DFT results

HfZr4N5 (I4/mmm), -2.4% biaxial strain in the (001) plane | PET-MAD-S 1.6 (machine-learned potential) | volume per atom: 11.6 Å³ per atom